Simulation summary

compound, space group, method, bulk elastic modulus [GPa]
Mg2Rh5ZnB2, P4/mbm, r2SCAN, 191
RbGd2F7, Cmmm, r2SCAN, 54
Au2CuMn, #59, r2SCAN, 135
AlTi4CO2, #194, r2SCAN, 193
Ho2O2Se, #164, r2SCAN, 125
Sc2SnAs, Cmcm, r2SCAN, 81
Al2Ag2TeS3, #5, r2SCAN, 60
PdBa2O3, #71, r2SCAN, 97
Ta2YN4, #63, r2SCAN, 268
Ni6Nb3Ta4, #166, r2SCAN, 223
ZnSi64, #215, r2SCAN, 95
MoNbSe4, #187, r2SCAN+rVV10, 48